V_O–2F complex near the a-SiO$_{2}$/a-InGaZnO$_{4}$ interface in model 2, 1.2 Å deep in a-InGaZnO$_{4}$, measured from interface 1 by hybrid DFT (HSE06) (remark: one site in one model; shallow levels aren't counted) -> stable charge across the gap of amorphous InGaZnO4 0.00 e
Si on Ga's site with added H near the interface of amorphous Al2O3 on amorphous InGaZnO4, 2.1 Å into the amorphous InGaZnO4 from interface 1 by hybrid DFT (HSE06) (remark: one site in one model; shallow levels aren't counted) -> stable charge across the gap of amorphous InGaZnO4 2 e
defect complex of an oxygen vacancy and an added fluorine atom near the a-HfO$_{2}$/a-InGaZnO$_{4}$ heterointerface, 6.3 Å deep in a-InGaZnO$_{4}$, measured from interface 1 by DFT (r2SCAN) (remark: one site in one model; shallow levels aren't counted) -> stable charge across the gap of amorphous InGaZnO4 1 e